Calculated properties

- grain boundary diffusion of B along the Σ3(112)[1-10] symmetric tilt boundary of fcc Ir: RPBE (remark: the same calculation in r2SCAN missed its lab check) [1-10] diffusion activation energy, migration plus any defect formation 1.02 eV, [11-1] diffusion activation energy, migration plus any defect formation 3.35 eV, minimum activation energy over directions, referenced to bulk diffusion -1.24 eV, ΔQ + E_seg for the direction of lowest activation energy, with ΔQ = Qgb − Q_bulk -2.69 eV
- cubic Si (Fd-3m), vacancy-type Frank partial with interstitial C at its core,, Burgers vector 1/3⟨111⟩, line along ⟨110⟩, fault plane (111), core structure: 5/7 ring, with every atom fourfold, one defect per 15.4 Å of line: HSE06 on r2SCAN geometries (remark: the same calculation in r2SCAN missed its lab check) dislocation binding energy for a Fermi level 0.17 eV above the valence band maximum, positive if attractive 2.57 eV, dislocation binding energy for a Fermi level 0.92 eV above the valence band maximum, positive if attractive 2.72 eV
- IrAl3 (P63/mmc), Na3As-type structure, in tension along [10-10], other stresses relaxed: r²SCAN frequency of the softest non-translational phonon mode in a small supercell under 12.5% tensile strain (negative values denote imaginary modes) 0.63 THz
- F/a-HfO2 at 6.7 F atoms nm⁻², C atom (bonded to H, O and 2 C) of intact adsorbed iPrOH, at a coverage of 0.84/nm²: r2SCAN ΔSCF on r2SCAN+rVV10 geometries (remark: its lab check passed, but had no case like this; one small patch, and a learned potential made the glass; the surface is metastable, as it has a lower form; a bond of the surface opens) C 1s binding energy (referenced to the vacuum level of the adsorbate-free surface, calibrated to one measured line) 292.55 eV